crystal	symmetry	system	functional	remark	surface energy [J/m²]	measured
LiBaBi	P-6m2	(11-20) surface, 12.1 Å film	DFT (PBE)	doubtful: it includes the strain energy of another functional's geometry	0.6	-
RhIrO4 (rhodium iridium oxide)	Cmmm	(100) slab, 9.6 Å thick film	r2SCAN meta-GGA	doubtful: it includes the strain energy of another functional's geometry	1.9	-
(11-20) B2NP surface	P3m1	4.3 Å thick film	DFT (PBEsol)	-	0.7	-
Nb2VCN2	I4/mmm	(001) surface, 13.4 Å film	DFT (PBE)	doubtful	0.4	-
(001) orthorhombic perovskite SrZrO3 surface	Pnma	11.5 Å thick film	DFT (PBEsol)	-	1.2	-
(100) ordered Hf0.5Zr0.5Ge surface	Pmmn	7.9 Å thick film	DFT (PBE)	-	1.6	-
TiNiSi2 (titanium nickel silicide)	Pmn21	(100) slab, 5.7 Å thick film	DFT (PBEsol)	-	1.7	-
(110) B1 ZrN surface	-	11.4 Å thick film	DFT-LDA	-	3.1	-
α-quartz SiO2	P3221	(0001) surface, 5.5 Å film	BKS (force field)	-	3.6	SiO2 (quartz, P3121): mean surface energy 0.78 J/m² (powder)
(110) c-BP surface	-	9.6 Å thick film	DFT (PBEsol)	doubtful: it includes the strain energy of another functional's geometry	2.2	-
(0001) hexagonal close-packed Pb surface	-	14.6 Å thick film	MEAM (force field)	-	0.4	Pb (fcc, Fm-3m): mean surface energy 0.6 J/m²
(100) ordered Ta0.4Nb0.6N surface	C2	20.7 Å thick film	DFT (PBE)	-	3.0	-
Ta2NbN3 (tantalum niobium nitride)	Ima2	(010) slab, 8.9 Å thick film	DFT-LDA	-	3.7	-
IrMoO5 (iridium molybdenum oxide)	Amm2	(010) slab, 5.9 Å thick film	DFT (PBE)	-	0.7	-
LiYAlSi2 (lithium yttrium aluminum silicide)	Imm2	(100) slab, 8.1 Å thick film	DFT (PBE)	-	1.0	-
(100) ordered VSe0.5S0.5 surface	Pmmn	6.4 Å thick film	SevenNet-0 (machine-learned potential)	-	0.8	-
YAlN2 (yttrium aluminum nitride)	P3m1	(11-20) slab, 6.9 Å thick film	PET-MAD-S 1.6+D3(BJ) (machine-learned potential)	-	1.1	-
(010) ordered AlP0.75As0.25 surface	Cm	9.8 Å thick film	rev-vdW-DF2	doubtful: it includes the strain energy of another functional's geometry	1.0	-
Sr2ZrTiO6	I4/m	(100) surface, 11.2 Å film	SevenNet-l3i5 (machine-learned potential)	-	0.9	-
D022-TiGa3	I4/mmm	(100) surface, 5.6 Å film	MACE-MPA-0 (machine-learned potential)	-	1.3	-
HfTi2N3 (hafnium titanium nitride)	Immm	(001) slab, 9.2 Å thick film	SevenNet-l3i5 (machine-learned potential)	-	2.4	-
(11-20) In2NP surface	P3m1	7.8 Å thick film	r2SCAN meta-GGA	-	0.5	-
tetragonal SiS2	I-42d	(110) surface, 17.1 Å film	DFT (PBEsol)	doubtful: it includes the strain energy of another functional's geometry	0.8	-
WHfO4 (tungsten hafnium oxide)	Pmmm	(100) slab, 7.6 Å thick film	DFT (PBEsol)	-	1.6	-
OsCoSb4	P2/m	(110) surface, 11.3 Å film	DFT (PBEsol)	doubtful: it includes the strain energy of another functional's geometry	1.2	-
WMo	P21/m	(001) surface, 15.6 Å film	DFT (PBE)	-	3.0	-
Y2O3 (yttrium oxide)	R-3c	(0001) slab, 15.2 Å thick film	DFT-LDA	doubtful: it includes the strain energy of another functional's geometry	1.7	Y2O3 (cubic, Ia-3): mean surface energy 1.66 J/m² (surface enthalpy)
(100) perovskite BaZrS3 surface	-	10.6 Å thick film	PET-OMAD-S (machine-learned potential)	-	0.6	-
(001) B27 TiSi surface	-	12.3 Å thick film	PET-MAD-S 1.6 (machine-learned potential)	-	2.5	-
NbW3 intermetallic	Cmmm	(010) slab, 6.8 Å thick film	DFT (PBEsol)	-	3.4	-
TiPdGe (titanium palladium germanide)	P-62m	(10-10) slab, 9.5 Å thick film	PET-OMAD-S (machine-learned potential)	-	1.9	-
(100) ordered Hf0.5Ti0.5Ge0.5Si1.5 surface	C2	6.5 Å thick film	DFT (PBE)	doubtful: it includes the strain energy of another functional's geometry	1.7	-